First-principles data

Formula & Symmetry & System & Method & Remark & Result & lab value \\
\hline
WPt & Pmma & (001) surface, 10.0 Å film & GGA-PBE & - & mean distance to the nearest neighbour 2.728 Å; distance between the film's outermost nuclei 8.027 Å; shortest distance between two atoms 2.712 Å & - \\
beta-O$_7$Si$_2$Y$_2$ & - & - & GGA-PBE & - & calculated smallest direct gap 4.861 eV & - \\
PtAu & R-3m & (10-10) surface, 5.7 Å film & GGA-PBEsol & - & mean distance to the nearest neighbour 2.702 Å; distance between the film's outermost nuclei 4.599 Å; shortest distance between two atoms 2.620 Å & - \\
chalcopyrite As$_2$CdGe & I$\bar{4}$2d & - & GGA-PBEsol & - & lattice constant a 5.944 Å; lattice constant c 11.31 Å; density 5.567 g/cm³; mean distance to the nearest neighbour 2.492 Å; shortest distance between two atoms 2.448 Å & a = 5.942 Å (chalcopyrite, X-ray diffraction), density = 5.6 g/cm³ (chalcopyrite, 298 K, crystalline) \\
ordered In$_{0.5}$Al$_{0.5}$N & I$\bar{4}$2d & substitutional Hg impurity at the Al site ($\mathrm{Hg_{Al}}$), on 1 of 10 sublattice sites & PBE+D3(BJ) & doubtful: a missing or small moment may come from starting with too little spin, or none & net spin moment of the cell 0.000 μB; largest spin moment on one atom 0.000 μB & - \\
AlGa$_2$Sb$_3$ & P3m1 & - & GGA-PBE & - & formation energy -0.16 eV per atom & - \\
AgAl & P4/mmm & neutral Al vacancy ($\mathrm{V_{Al}}$) (next to 4 Ag and 8 Al), Ag-rich limit, 24-atom supercell & SevenNet-0 (machine-learned potential) & - & formation energy 0.44 eV & - \\
zinc blende Si$_{0.5}$Ge$_{0.5}$ & F$\bar{4}$3m & neutral interstitial F ($\mathrm{F_{i}}$), Ge-rich limit, 32-atom supercell & SevenNet-l3i5 (machine-learned potential) & - & formation energy -1.23 eV & - \\
MnPd$_2$Zn & Pmmm & - & GGA-PBE & - & volume 14.7 Å³ per atom & - \\
Al$_2$GaInN$_4$(010) surface & Cm & 6.4 Å thick film & GGA-PBEsol & - & surface energy 1.79 J/m² & - \\
Ag2S & Cmcm & (010) surface, 11.1 Å film & PET-OMat-S (machine-learned potential) & - & surface energy 0.12 J/m² & - \\
AlAs$_3$BIn(100) surface & Imm2 & 9.6 Å thick film & GGA-PBEsol & - & work function 4.69 eV & - \\